DFT results

thermal ALD of Ir on Ir(111) from Ir(C2H4)2(acac), then AlH3(N(CH3)3), doses: 10 Pa for 2 s then 100 Pa for 10 s, with 5 s purges, acac: acetylacetonate | a mean-field microkinetic model on rev-vdW-DF2 (worse than guessing on published processes) (remark: this model missed its lab check; the model has no sink for the precursor's carbon, so any that stays limits growth; by-products leave only because the model's crowding weakens their binding; the cycles deposit an excess of the co-reactant's metal, with solid AlN favoured; the co-reactant alone keeps depositing its own metal) | net areal density of Ir atoms added per cycle at 200 °C: 0.034 atoms/nm²